DFT results

V2H (C2/m) (+3% biaxial strain parallel to (001), zero out-of-plane strain) was studied in PBE, where its DOS near EF (about ±0.2 eV) equals 0.759 states/eV per atom, its average band velocity magnitude at EF equals 3.233 10⁵ m/s, its total energy per atom referenced to zero strain equals 21.48 meV atom⁻¹ and its ⟨σ∥⟩ (tension positive) equals 11.11 GPa.
Within PBEsol, CaTi2PAs (P3m1) (at 4 GPa) is found to have a DOS near EF (about ±0.2 eV) of 1.327 states/eV per atom.
Within PBE, InAuAl2P4 (Pmm2) (-2.4% [010] uniaxial strain) is found to have a DOS near EF (about ±0.2 eV) of 0.300 states/eV per atom.
Fe2Ni2O (Cmmm) was studied in PBE, where its DOS near EF (about ±0.2 eV) equals 0.676 states/eV per atom, its spin polarization P close to the Fermi level equals -57.39 % and its max. atomic spin moment ms equals 2.939 μB.
An ultrathin sheet of ordered Ta0.75Nb0.25S2 was studied in LDA, where its DOS near EF (about ±0.2 eV) equals 0.714 states/eV per atom.
HfRuN2 (P-6m2) (using the HfZrN2 cell parameters) was studied in rVV10, where its DOS near EF (about ±0.2 eV) equals 0.902 states/eV per atom.
Within r²SCAN, InLiO (P4/mmm) is found to have a DOS near EF (about ±0.2 eV) of 0.128 states/eV per atom.
TaWSe4 (P-6m2) (+2% strain along [11-20], no Poisson relaxation) was studied in optB88-vdW, where its DOS near EF (about ±0.2 eV) equals 0.438 states/eV per atom.
Within PBE, HfN (F-43m) (under biaxial strain of +1.2% in the (001) plane) is found to have a DOS near EF (about ±0.2 eV) of 0.328 states/eV per atom, an average band velocity magnitude at EF of 7.322 10⁵ m/s, a total energy per atom referenced to zero strain of 3.931 meV atom⁻¹ and a ⟨σ∥⟩ (tension positive) of 3.586 GPa.
HfMo3N4 (P2/m) was studied in WC, where its DOS near EF (about ±0.2 eV) equals 0.429 states/eV per atom.
Within PBE, Hg2STe (R-3m) is found to have a DOS near EF (about ±0.2 eV) of 0.517 states/eV per atom and an average band velocity magnitude at EF of 5.933 10⁵ m/s.
ordered PtGe0.5Si0.5 (Pmc2_1) was studied in PBE, where its DOS near EF (about ±0.2 eV) equals 0.238 states/eV per atom.
Within PBEsol, Cd3SnS2Te2 (P4/mmm) (at 1 gigapascals) is found to have a DOS near EF (about ±0.2 eV) of 0.186 states/eV per atom.
ZrVCSi (R3m) was studied in PBEsol, where its DOS near EF (about ±0.2 eV) equals 0.693 states/eV per atom, its average band velocity magnitude at EF equals 2.916 10⁵ m/s, its spin polarization P close to the Fermi level equals 0.09 % and its max. atomic spin moment ms equals 0.228 μB.
Within PBE, ordered In0.5Ga0.25Al0.25Sb (P3m1) (under biaxial strain of -2.4% in the (11-20) plane) is found to have a DOS near EF (about ±0.2 eV) of 0.026 states/eV per atom, a total energy per atom referenced to zero strain of 10.24 meV atom⁻¹ and a ⟨σ∥⟩ (tension positive) of -2.061 GPa.
Within PBE, MnCoPtNi5 (Pmmm) (under biaxial strain of -1% in the (001) plane) is found to have a DOS near EF (about ±0.2 eV) of 1.257 states/eV per atom, a spin polarization P close to the Fermi level of -45.69 %, a max. atomic spin moment ms of 3.300 μB, a total energy per atom referenced to zero strain of 2.620 meV atom⁻¹ and a ⟨σ∥⟩ (tension positive) of -3.565 GPa.